1. tungsten disulphide, 2D sheet: PBEsol average DOS within approximately ±0.2 eV of the Fermi level 0.402 states/eV per atom, average two-dimensional elastic modulus E2D 105.7 N/m